Formula, Symmetry, Theory, Volume [Å3/atom]
NaCdIrH₆, F-43m, LDA, 8.8